Simulation summary

Hf2PbBaO6 (Amm2, #38)
functional: rSCAN
formation energy: -3.3 eV per atom

Co2RuSi6 (P-3m1)
functional: GGA-PBEsol
remark: doubtful: it includes the strain energy of another functional's geometry
formation energy: -0.5 eV per atom

PbZnTe2 (I4/mcm)
functional: MS2
remark: doubtful: it includes the strain energy of another functional's geometry
formation energy: -0.3 eV per atom

RuZrCaPbO6 (F-43m, #216)
functional: SevenNet-l3i5 (machine-learned potential)
formation energy: -2.0 eV per atom

Nb2LiAgO6 (R3, #146)
functional: GGA-PBEsol
formation energy: -2.2 eV per atom

WTa3C4 (C2/m, #12), C2/m order with 46% unlike pairs
functional: RPBE
remark: doubtful: it includes the strain energy of another functional's geometry
formation energy: -0.4 eV per atom

Ge6SiC3 (R3m, #160)
functional: PET-OMAD-S (machine-learned potential)
remark: doubtful: it includes the strain energy of another functional's geometry
formation energy: 0.4 eV per atom

Al2Ga3In3P8 (P3m1, #156)
functional: DFT-LDA
remark: doubtful: it includes the strain energy of another functional's geometry
formation energy: -0.3 eV per atom

Hg3MgS2Se2 (P3m1, #156)
functional: GGA-PBE
formation energy: -0.4 eV per atom

Zn3Sn2SSe4 (Cm, #8)
functional: r²SCAN
formation energy: -0.5 eV per atom

IrCu (R-3m)
functional: PET-OMAD-S (machine-learned potential)
formation energy: 0.1 eV per atom

mercury titanate (HgTiO3) (R-3c, #167)
functional: GGA-PBEsol
formation energy: -2.0 eV per atom